{"formula": "amorphous MoO3 slab model of molybdenum native oxide with 4.1 OH/nm² compared to an amorphous SiO2 slab with 4.1 OH/nm²", "case": "initial uptake of tetrakis(ethylmethylamido)hafnium with no inhibitor, precursor at 10 Pa", "xc": "transition-state theory on rev-vdW-DF2//r2SCAN+rVV10 (no better than guessing on published processes)", "remark": "this method missed its lab check on sticking probabilities; first steps on ideal surfaces, not a film's selectivity; one patch of a glass that a learned potential made; the slab has a lower form; this approach missed its lab check on selectivity; uptake on SiO2 may be too high; uptake on oxidised Mo may be too high", "log10 of the uptake rate on oxidised Mo over that on SiO2 (150 °C)": 0.0, "log10 of the uptake rate on oxidised Mo over that on SiO2 (250 °C)": 0.0, "log10 of the uptake rate on oxidised Mo over that on SiO2 (350 °C)": 0.0}